Computed values

When Nb3V3CoRh [R3] is calculated with DFT-LDA (remark: doubtful: it includes the strain energy of another functional's geometry), the enthalpy of formation is -0.17 eV per atom.

When hexagonal Hf-Ag-Zn compound HfAgZn (10-10) [P-62m, No. 189] (13.4 Å slab) is calculated with GGA-PBEsol, the workfunction is 4.22 eV.

We ran rev-vdW-DF2 on monoclinic ordered SbGaS0.5Te0.5Se2 [Cm, No. 8] (remark: doubtful: the cell and its end members may not have kept one structure) and found that its mixing enthalpy with respect to Cm Sb2Ga2SSe5 and Cm Sb2Ga2STe5 is 6.608 meV atom⁻¹.

When the (11-20) surface plane of hexagonal titanium vanadium carbide (Ti2VC) [P63/mmc, No. 194] (7.3 Å slab) is calculated with GGA-PBEsol, the average DOS within approximately ±0.2 eV of the Fermi level is 0.827 states/eV per atom.

When P substituting for S in NaCNS [Pnma] (1 in 8) is calculated with AM05, the total spin moment per cell is 1 μB and the maximum atom-resolved spin moment is 0.313 μB.

When orthorhombic lanthanum monogermanide (100) [Cmcm, No. 63] (11.3 Å slab) is calculated with GGA-PBEsol, the specific surface energy is 1.36 J/m2.

When orthorhombic Y-Zn-Sn compound YZn2Sn2 [Cmcm, No. 63] is calculated with r²SCAN (remark: doubtful: it includes the strain energy of another functional's geometry), the enthalpy of formation is -0.38 eV per atom.

We ran GGA-PBEsol on monoclinic Ca-Ag-In compound Ca2Ag3In2 [C2/m, No. 12] and found that its enthalpy of formation is -0.32 eV per atom.